Calculated properties

[r2SCAN meta-GGA] cubic V6NiSn (Pm-3): V/N = 13.8 Å^3/atom
[r2SCAN meta-GGA] tetragonal ZnHfMoO6 (P-421m): V/N = 11.6 Å^3/atom